DFT results

GW (G0W0 from r²SCAN) predicts that ordered Cd0.5Hg0.5Te in P-4m2, no. 115 (2 + 2 superlattice) has a calculated Eg of 0.5 eV.
revM06 predicts that GdRhH6 in R-3m, no. 166 has a largest local spin magnetic moment μ_spin of 6.944 Bohr magnetons.
MACE-MPA-0 (machine-learned potential) predicts that velikite (Cu2HgSnS4) (+0.75% biaxial strain in the (001) plane) has a lowest zone-centre optic mode frequency (negative when imaginary) of 45.57 cm^-1.
HSE06 predicts that CdAlBiS in R3m, no. 160 has a calculated Eg of 0.2 eV.
PBEsol predicts that La4C4SO3 in Cm, no. 8 has a modulus of rigidity (Hill average) of 14.28 GPa, a Hill-averaged Young's modulus of 39.64 GPa, a highest phonon frequency at q = 0 for the cell used in the calculation of 1870 cm^-1, a Hill-averaged Poisson ratio of 0.388, a polycrystalline P-wave velocity of 3.902 km/s and a vt (polycrystal) of 1.669 km/s.
HSE06 gives RbBa2TaO5 in Immm, no. 71 (remark: doubtful) a directionally averaged hole effective mass (harmonic mean) of 2.960 m₀.
r²SCAN predicts that As2Te5 in Fdd2, no. 43 (remark: doubtful: it relaxed to a cell whose proportions differ from the given one's by over 8%; without LO-TO splitting) has a top zone-centre optical mode of 224 cm^-1.
r²SCAN predicts that W4Mo3 in R3m, no. 160 has a lattice parameter along the a axis of 4.472 Å, a c of 19.15 Å, a density ρ of 15.37 g/cm^3 and an average nearest-neighbour interatomic distance of 2.735 Å.